Calculated properties

At the RPBE//rev-vdW-DF2 level, AlCl2F* → AlClF* + Cl* on the Al-terminated Al3Ta(110) surface (remark: this method puts whole depositions too far uphill) shows an energy change of the surface reaction, each species adsorbed on its own of 0.48 eV. At the RPBE//rev-vdW-DF2 level, the reaction SiH2Br2* → SiHBr2* + H* on Si-terminated Mo3Si(110) (remark: not checked against measurements) shows an energy change of the surface reaction, each species adsorbed on its own of 0.37 eV. According to rev-vdW-DF2, the reaction CH3CCHCCH* → CH3CCH* + CHC* on Si-terminated NiSi2(111) (remark: not checked against measurements) has an energy change of the surface reaction, each species adsorbed on its own of 1.34 eV. At the rev-vdW-DF2 level, Al(CH3)Br2* dissociation into AlBr2* and CH3* on Mo(111) (remark: this method puts whole depositions too far uphill) shows an energy change of the surface reaction, each species adsorbed on its own of 0.07 eV.